{"formula": "rubidium potassium copper phosphide (RbK2Cu3P2)", "sg": "#166", "xc": "LDA", "hole mass (harmonic mean over directions) [m_e]": 0.866}
{"formula": "lanthanum titanium niobium oxide (LaTiNbO6)", "sg": "#163", "xc": "HSE06", "bulk modulus [GPa]": 152}
{"formula": "CdGeGa2O5", "sg": "#156", "xc": "TASK", "computed band gap [eV]": 1.44}
{"formula": "lead zinc telluride (PbZnTe2)", "sg": "#122", "xc": "PET-OMAD-S (machine-learned potential)", "energy of formation [eV/atom]": -0.21}
{"formula": "A15 IrNb3", "xc": "r2SCAN", "lattice constant a [Å]": 5.147, "density [g/cm³]": 11.47, "mean distance to the nearest neighbour [Å]": 2.649, "shortest distance from Ir to its first shell of neighbours [Å]": 2.877, "longest distance from Ir to its first shell of neighbours [Å]": 2.877, "experiment": "a = 5.135 Å (A15), density = 11.52 g/cm³"}
{"formula": "CaCu2In2S5", "sg": "P1", "xc": "r2SCAN", "energy of formation [eV/atom]": -0.90}
{"formula": "Sn4Se3SC4N4F4", "sg": "#6", "xc": "HSE06", "computed smallest direct gap [eV]": 3.595}
{"formula": "Zr2IrGa3 intermetallic", "sg": "#166", "xc": "HSE06", "remark": "doubtful: it includes the strain energy of another functional's geometry", "energy of formation [eV/atom]": -0.75}